r2SCAN-D4//ωB97X-D3(BJ) run on gas-phase dissociative electron attachment e⁻ + MoCp2Me → MoCpMe⁻ + Cp (remark: not checked against measurements) finished: thermodynamic energy threshold E_thr at 0 K = 3.56 eV